rev-vdW-DF2//r2SCAN+rVV10 run on chlorine-functionalized SiO2(101) in the α-cristobalite phase with 4.9 Cl per nm², reaction SiMe3(NMe2) → SiMe3* + NMe2* (opening one of the surface's Si-O bonds; SiMe3(NMe2) = (dimethylamino)trimethylsilane), in-plane cell area 1.63 nm² (remark: r2SCAN+rVV10 missed its lab check on barriers) finished: E_a from the adsorbed state = 2.85 eV, TS energy relative to separated reactants = 2.46 eV
r2SCAN+rVV10 run on Si(100)-(2×1) surface with one OH and one H per dimer and all OH groups aligned on one side of the row, reaction BuSH → SBu* + H* (by S-H scission, opening one of the surface's Si-Si bonds; BuSH = butanethiol), in-plane cell area 1.18 nm² (remark: this method missed its lab check on barriers) finished: E_a from the adsorbed state = 1.58 eV, TS energy relative to separated reactants = 0.93 eV